At the r2SCAN meta-GGA level, PdPrKO3 in C2/m shows a hole effective mass along [010] of 1.2 m_0 and a hole effective mass along c of 15 m_0.
According to r2SCAN meta-GGA, PbBe2P2O8 in P21/c has a lead 6s occupation number per atom of 1.9, a normalized first moment of the occupied Pb 6s projected density of states about the VBM of -4.65 eV, a lead 6p occupation number per atom of 0.7, a normalized first moment of the occupied Pb 6p projected density of states about the VBM of -3.10 eV, a phosphorus 3p occupation number per atom of 1.1 and a normalized first moment of the occupied P 3p projected density of states about the VBM of -5.21 eV.
At the r2SCAN+rVV10 level, PbSr2BaCl8 in Pmmm shows a conduction-band effective mass along a of 0.71 m_0 and an electron effective mass along the b axis of 1.2 m_0.
According to r2SCAN+rVV10, CeNI in P4/nmm has a basal-plane hole effective mass of 0.85 m_0 and a hole effective mass along c of 1.3 m_0.
At the r2SCAN meta-GGA level, ZrPr2Se5 in Pnma (remark: 4f levels left out) shows an energy above the convex hull of 0.0 meV atom⁻¹ and a volumetric mass density of 6.38 g cm⁻³.
At the r2SCAN+rVV10 level, Bi4Sr5Ba in C2/m (remark: metallic, and in good metals electrons carry most of the heat) shows a bulk-to-shear modulus ratio of 1.98, a longitudinal sound velocity of 2.83 km/s, a S-wave velocity V_S of 1.55 km/s, an average sound velocity of 1.73 km/s, a Debye temperature θ_D of 149 K and a minimal lattice thermal conductivity (k_min) of 0.28 W m⁻¹ K⁻¹.
At the r2SCAN+rVV10 level, VMoTe4 in Cm shows a size of the spin moment per vanadium atom with spin-orbit interaction included of 0.71 μB and a size of the spin moment per molybdenum atom with spin-orbit interaction included of 0.19 μB.
At the r2SCAN meta-GGA level, AlZn5Au6 in C2/m shows a real part of the dielectric function at 633 nm of -14 and an imaginary part of the dielectric constant at a wavelength of 633 nm of 20.
At the r2SCAN meta-GGA level, GaTa3C in Cmcm shows a bare Drude plasma energy of 3.45 eV, a smallest principal Drude plasma energy ħω_p of 2.80 eV, a lowest plasmon frequency of 20.89 eV, a fraction of incident sunlight absorbed by an opaque specimen of 45 %, a visible transmittance T_vis at a film thickness of 10 nm of 23 % and a bandwidth of hyperbolic dispersion of 0.00 eV.
At the r2SCAN+SOC level, SnZn2K4Ge in Amm2 shows a hole-band spin splitting of 0.00 meV, a k-linear spin-splitting coefficient of the valence band of 0.10 eV Å and a conduction band spin-splitting energy of 0.00 meV.
At the r2SCAN meta-GGA level, β-berlinite (aluminum phosphate) shows a V_zz(Al) of 1.16 ×10²¹ V/m², an Al quadrupolar asymmetry parameter η_Q of 0.53, a modulus of the aluminum nuclear quadrupole coupling e²Qq/h of 4.11 MHz, a highest ν_NQR(Al) of 1.18 MHz, a V_zz(P) of 0.66 ×10²¹ V/m² and a P quadrupolar asymmetry parameter η_Q of 0.57.
At the r2SCAN+U level, Ni2InO4 in Fd-3m shows a volume of 11.1 Å³/atom.
According to r2SCAN+rVV10, C5H8S2 in P21/c has a hole effective mass along a direction 13° from [10−1] of 4.6 m_0, a hole effective mass along a direction 13° from [101] of 8.8 m_0 and a hole effective mass along [010] of 11 m_0.
At the r2SCAN+SOC level, YAuS2 in C2/c shows a hole-band spin splitting of 0.00 meV, a k-linear spin-splitting coefficient of the valence band of 0.00 eV Å, a conduction band spin-splitting energy of 0.00 meV and a conduction-band spin-splitting constant α of 0.00 eV Å.
At the r2SCAN meta-GGA level, La3Ru2Ga3 in C2/m shows a product of resistivity and electron mean free path along the least favourable axis of 38.0 ×10⁻¹⁶ Ω m².
According to r2SCAN+rVV10, rhombohedral cesium germanium iodide has a basal-plane hole effective mass of 0.15 m_0 and a hole effective mass along c of 0.098 m_0.